DFT results

1. tetragonal hafnium zirconate (HfZrO4) in P-4m2, ε_[110] = +2%, uniaxial: HSE06@PBE calculated direct band gap 6.175 eV